Computed values

mercury zinc telluride (Hg2ZnTe3) [Cmc21, no. 36] / r²SCAN / formation energy from the elements: -0.32 eV atom⁻¹
Hf8AgNdCa2Ba4O24 [Pm, no. 6] / r²SCAN / formation energy from the elements: -3.50 eV atom⁻¹
AlS [P63/mmc] / r²SCAN / formation energy from the elements: -1.02 eV atom⁻¹
Zr2H3Se [P-3m1, no. 164] / PBEsol / formation energy from the elements: -0.84 eV atom⁻¹
AgMgF5 [P-1] / r²SCAN / formation energy from the elements: -2.29 eV atom⁻¹
lanthanum platinum phosphide (LaPtP) [P213, no. 198] / r²SCAN / formation energy from the elements: -1.48 eV atom⁻¹
rubidium magnesium telluride (Rb2Mg3Te4) [C222, no. 21] / r2SCAN+rVV10 / formation energy from the elements: -1.16 eV atom⁻¹
WSrON2 [Cc, no. 9] / rev-vdW-DF2 / formation energy from the elements: -1.58 eV atom⁻¹
cesium potassium palladium carbide (Cs2K4Pd3C6) [P31m, no. 157] / r²SCAN / formation energy from the elements: -0.04 eV atom⁻¹
BiSbAsTe3SI [R3m, no. 160] / rev-vdW-DF2 / formation energy from the elements: -0.19 eV atom⁻¹
BeIrSbS2 [Pca21] / r2SCAN+rVV10 / formation energy from the elements: -0.77 eV atom⁻¹
ruthenium zirconium silicide (Ru2ZrSi) [Fm-3m, no. 225] / r²SCAN / formation energy from the elements: -0.79 eV atom⁻¹